DFT results

## Ni-doped Σ3 (111)[11̄0] symmetric tilt grain boundary in bcc Mo, one impurity atom per 0.69 nm²
RPBE results
remark: the same calculation in r2SCAN missed its lab check
energy change on moving the solute from a substitutional site in bulk Mo to the most stable segregation site: -1.35 eV